Formula; Case; Functional; Remark; Result
amorphous HfO2 with 6.7 OH per 100 Å² of surface; "reaction FC6H4NH2* → FC6H4NH2 at a full inhibitor layer of FC6H4NH2 (bound by FC6H4NH2 + OH* → C6H5NF* + H2O; 3.3 per nm²), 1.19 nm² periodic slab model"; transition-state theory on optB88-vdW//r2SCAN+rVV10; "r2SCAN+rVV10 missed its lab check on layers' densities and losses; one patch of a glass that a learned potential made; the saddle may be that of another motion"; "Arrhenius Ea,fwd at 250 °C 0.36 eV; decadic logarithm of the rate constant for the forward step in s⁻¹ at 250 °C 9.9; log10(k_rev/s⁻¹) at 250 °C 9.4"
pristine W(110); "reaction C6H13F3NSi* → C3H4F3* + C3H9NSi* at a full inhibitor layer of (dimethylamino)dimethyl(3,3,3-trifluoropropyl)silane (bound by SiMe2(C2H4CF3)(NMe2) → SiC6H13NF3* + CH3*; 1.3 per nm²), 1.48 nm² periodic slab model"; transition-state theory on r2SCAN+rVV10; "this method missed its lab check on layers' densities and losses; with estimated vibrations"; "Arrhenius Ea,fwd at 250 °C 0.70 eV; log10 of the forward Arrhenius prefactor in s⁻¹ at 250 °C 13.2; decadic logarithm of the rate constant for the forward step in s⁻¹ at 250 °C 6.4; log10 of the forward rate per site in s⁻¹ at 250 °C, ignoring the reverse reaction 6.4"
pristine Cu(111); "reaction C3H4F3S* → C3H4F3* + S* at a full inhibitor layer of CF3C2H4SH (bound by CF3C2H4SH → C3H4SF3* + ½ H2; 6.1 per nm²), 1.48 nm² periodic slab model"; transition-state theory on optB88-vdW//r2SCAN+rVV10; "r2SCAN+rVV10 missed its lab check on layers' densities and losses; a structure isn't fully relaxed; with estimated vibrations"; "Arrhenius Ea,fwd at 250 °C 1.37 eV; decadic logarithm of the rate constant for the forward step in s⁻¹ at 250 °C -0.1; log10 of the forward rate per site in s⁻¹ at 250 °C, ignoring the reverse reaction -0.1"
bare TiN(100) slab; "reaction C12H28NSi* → CH3* + C11H25NSi* at a full inhibitor layer of (dimethylamino)dimethyl(octyl)silane (bound by SiMe2(nOct)(NMe2) → SiC12H28N* + ½ H2; 1.1 per nm²), 1.78 nm² periodic slab model"; transition-state theory on rev-vdW-DF2//r2SCAN+rVV10; "r2SCAN+rVV10 missed its lab check on layers' densities and losses; a higher saddle may lie on the way; the saddle may be that of another motion; with estimated vibrations"; "Arrhenius Ea,fwd at 250 °C 1.95 eV; decadic logarithm of the rate constant for the forward step in s⁻¹ at 250 °C -5.8; log10 of the forward rate per site in s⁻¹ at 250 °C, ignoring the reverse reaction -5.8"